[r2SCAN] diffusion of the interstitial B along the coincidence interface of Al-terminated θ-CuAl2(001) with O-terminated α-quartz SiO2(0001), matched at 3:5 surface cells, rotated by 15°, SiO2 strained by 3.5% and -0.4% (remark: this method missed its lab check; an idealized interface; some host atoms leave their sites in the lowest form): migration barrier (along [010]) = 1.43 eV, migration barrier (along [-100]) = 1.43 eV, migration barrier in the easiest direction minus the bulk's = 1.14 eV, migration barrier in the easiest direction minus the bulk's, plus the segregation energy = 0.18 eV
[HSE06 ΔSCF on r2SCAN+rVV10 geometries] bare monoclinic-phase ZrO2 (-111) substrate, surface Zr atom (bonded to 6 O, and to Cl of the adsorbate; 1.3 Å below the adsorbate-free surface's top heavy atom; one of 4 alike) beside reacted GeCl4 (split into Cl3Ge (on O and Zr) and Cl (on Zr)), coverage 0.75 per nm² (remark: its lab check passed, but had no case like this; its calibration, in a metal, may not carry over; other products may be lower; less sure for a transition metal in a compound): core-level Zr 3d5/2 binding energy (from the vacuum level of the adsorbate-free surface, calibrated to one measured line) = 186.83 eV
[HSE06 (relaxed in HSE06)] H interstitial in amorphous In-Sn-Zn-O (In:Sn:Zn = 1:1:1) (remark: a learned potential made the glass; the activation energy is too high, to judge by measurements on In-Ga-Zn oxides): standard deviation over samples of the long-range migration barrier from the deepest site (charge +1) = 0.19 eV
[LAK ΔSCF on r2SCAN geometries] amorphous oxide with a metal composition of In:Ga:Zn = 4:1:1, In atom (neighbours O at 2.10, 2.13, 2.14 and 2.18 Å; H at 1.92 Å; nearest metal In at 3.16 Å; 1.92 Å from the defect) at an O vacancy holding one H (charge +1; as H on metal; the missing O was bonded to 3 In and 1 Zn; nearest metals In at 2.2 Å, In at 2.3 Å, Zn at 2.5 Å, In at 2.6 Å and Ga at 3.3 Å) (remark: not checked against measurements; a learned potential made the glass; without the cell's charged background, about 0.2 eV higher per unit of positive charge): core-level In 3d binding-energy shift (relative to its element's mean in the defect-free film) = 0.33 eV
[r2SCAN+rVV10] hydroxylated β-Ga2O3(010), with 5.8 terminal OH and 5.8 bridging OH per nm², reaction OH* + HCOOH → O2CH* + H2O (surface group's replacement), 1.37 nm² cell (remark: not checked against measurements): adsorption energy before reaction (negative if bound) = -1.18 eV, reaction energy (from the separated reactants to the separated products) = -0.46 eV, reaction energy (from the separated reactants to the separated products, at the best site found) = -0.57 eV, reaction energy (from the separated reactants to the adsorbed products, before desorption) = -1.23 eV, desorption energy of the gaseous product = 0.77 eV
[r2SCAN on r2SCAN+rVV10 geometries] NiSi(010) (clean surface, Pnma indexing, b = shortest axis), C atom (bonded to H and 2 C, and to Si of the surface) of intact adsorbed CoCp2, coverage 0.89 per nm² (remark: the thin slab distorts; the surface is metastable, as it has a lower form; partly dissociated, with a bond stretched by over 18%; a bond of the surface opens): Bader charge of C (ground state) = -0.55 e, Bader charge of C (with the core hole, counting its charge) = -1.37 e, adsorbate's gain of Bader electrons with the core hole (which overstates the charge transfer) = 0.69
[r2SCAN molecular dynamics] SiC (space group P63mc), recoiling C atom, 4H polytype, on one of the polytype's inequivalent sites, bonded to 4 Si, 192-atom cell at 0 K, kicked along [0.01 0.04 -0.05 1], 69° from pointing at a bonded neighbour, on a line that passes 0.1 Å from the Si atom 3.1 Å ahead: greatest kinetic energy of any other atom (after a recoil of 81 eV) = 48.4 eV, greatest kinetic energy of any other atom (after a recoil of 88.7 eV) = 53.4 eV
[HSE06 ΔSCF on r2SCAN geometries] GaN, (Al_Ga + Zn_Ga) complex, charge -1, atom: N with 1 Al at 1.85 Å, 2 Ga at 1.91 to 1.92 Å and 1 Zn at 2.03 Å, 1.9 Å from the defect (remark: such values missed their lab check): core-level N 1s binding-energy shift (relative to the perfect crystal) = -1.02 eV